PBEsol on r²SCAN+rVV10 geometries gives a polar Pca2_1 Hf<sub>0.5</sub>Zr<sub>0.5</sub>O<sub>2</sub>(001) slab between the (110) faces of two molybdenum electrodes shorted together (8 cation planes thick, ordered alloy, bcc Mo strained to fit the film, abrupt single-domain model, polarization counted from cubic fluorite, with Sr in place of all the outermost cations and 1 O removed for each outermost cation at its top interface, at the top electrode) (remark: the same calculation in r2SCAN+rVV10 missed its lab check; includes any change in the interface's bonding) a switching-induced shift of the electron injection barrier (P away from minus toward the electrode) of -0.35 eV. LDA on r²SCAN+rVV10 geometries gives a shorted capacitor of polar (Pca21) Hf0.5Zr0.5O2 (001) between Ti-ended TiN(111) electrodes (8 cation planes thick, ordered alloy, rock-salt TiN strained to fit the film, abrupt single-domain model, polarization counted from cubic fluorite, with Nb in place of all the outermost cations and 1/2 O added for each outermost cation at its top interface, at the bottom electrode) (remark: the same calculation in r2SCAN+rVV10 missed its lab check; includes any change in the interface's bonding) a switching-induced shift of the electron injection barrier (P away from minus toward the electrode) of 0.54 eV.